First-principles data

## the reaction SiHSiH* → 2 SiH* on Ru(10-11)
harmonic transition-state theory on RPBE//rev-vdW-DF2 results
log10 of the reverse reaction rate per site in s⁻¹ at unit coverages and 300 °C: 5.9

## pristine NiO(100) surface, etch step *OH + *OH → *O + H2O(g) (H2O forming from OH and a neighbouring OH; once the site has reacted with 2 HCl), 1.38 nm² cell
transition-state theory on RPBE//r2SCAN+rVV10 results
remark: not checked against measurements; no Hubbard U; the initial surface may have a lower form
lg(k/s⁻¹) for passage over the barrier at 25 °C: 0.3
lg(k/s⁻¹) for passage over the barrier at 250 °C: 5.8
lg(k/s⁻¹) for passage over the barrier at 600 °C: 8.8

## gaseous SnMe3(GeH3), name: (germyl)trimethyltin
ωB97M-V//ωB97X-D3(BJ) results
remark: the ion is at best metastable
Sn 5p character of the excess-electron orbital in the relaxed anion: 28 %
Sn 5s character of the excess-electron orbital in the relaxed anion: 16 %
Ge 4p character of the excess-electron orbital in the relaxed anion: 16 %
H 1s character of the excess-electron orbital in the relaxed anion: 11 %
C 2p character of the excess-electron orbital in the relaxed anion: 10 %
Ge 4s character of the excess-electron orbital in the relaxed anion: 10 %

## 4H-SiC (P63mc), 4H polytype, averaged over directions
HSE06 (partly with r2SCAN force constants) + Boltzmann transport (3- and 4-phonon and isotope scattering) results
remark: not checked against measurements
phononic thermal conductivity k_ph at 200 K: 1010 W/m·K
phononic thermal conductivity k_ph at 300 K: 472 W/m·K
phononic thermal conductivity k_ph at 400 K: 298 W/m·K
phononic thermal conductivity k_ph at 600 K: 172 W/m·K
measured: thermal conductivity = 4.9 W/(cm K) (4H, 298 K, high purity)

## amorphous InGaZnO₄, O atom (bonded to 3 In; to 2 In and 1 Zn without the defect; 2.03 Å from the defect) at an O vacancy (charge +2; the missing O was bonded to 3 In; nearest metals In at 2.1 Å, In at 2.2 Å, In at 2.2 Å, Zn at 3.0 Å and In at 3.2 Å)
HSE06 on r2SCAN geometries results
remark: such values missed their lab check; a learned potential made the glass
¹⁷O NMR quadrupolar coupling parameter C_Q: 6.19 MHz

## free-standing rock-salt (Fm-3m) MgO(100) slab with 8 cation layers, at +2% biaxial strain, bare
r2SCAN+rVV10 results
remark: not checked against measurements
γ_surf (mean of both faces, relative to the equally strained crystal): 1.37 J/m2
energy relative to the bulk rock salt (Fm-3m) phase without strain: 211 meV per cation
energy of the equally strained crystal that it was cut from relative to the bulk rock salt (Fm-3m) phase without strain: 15.6 meV per cation
absolute difference in E_vac between the top and bottom surfaces: 0.00 eV

## gaseous MoS2⁻, quartet, anion of: molybdenum disulfide
ωB97X-D3(BJ) results
Mo partial atomic charge (Hirshfeld): 0.14 e
Hirshfeld charge q(S) per atom: -0.57 e
Hirshfeld spin density on Mo: 3.01
spin population (Hirshfeld) of each sulfur atom: 0.00

## wurtzite AlN alloyed with Ca and Si at 12.5% and 12.5% of the cation sites, respectively, stress-free, one quasi-random Al36Ca6Si6N48 cell
HSE06 results
ε_11^S (static, ⊥ c): 8.73
static dielectric constant along c at fixed strain: 9.82